compound & space group & case & functional & remark & result \\
\hline
SrLiSi & P63/mmc, No. 194 & - & PET-OMat-S (machine-learned potential) & - & formation energy from the elements -0.2 eV per atom \\
In6GaNAs6 & R3m, No. 160 & - & r²SCAN & - & volume per atom 26 A^3/atom \\
ordered FrK3Te1.5Se0.5 & Fmm2, No. 42 & same cell size and shape as Fr2Rb6Te3Se & HSE & - & theoretical Eg 2.2 eV \\
ordered GeS0.125Se0.75Te0.125 & Cmmm, No. 65 & - & GGA-PBEsol & - & formation energy from the elements -0.2 eV per atom \\
ordered GaI0.5Cl0.5Br2 & P1, No. 1 & - & rVV10 & without LO-TO splitting & highest optical phonon frequency at Γ 239 cm⁻¹ \\
TiTaCu & P4/nmm, No. 129 & - & PET-OMat-S (machine-learned potential) & - & volume per atom 16 A^3/atom \\
Cd2Al2O5 & Ima2, No. 46 & - & r²SCAN & without LO-TO splitting & highest optical phonon frequency at Γ 822 cm⁻¹ \\
Nb5VSn2 & P-4m2, No. 115 & - & PET-OMAD-S (machine-learned potential) & - & volume per atom 18 A^3/atom \\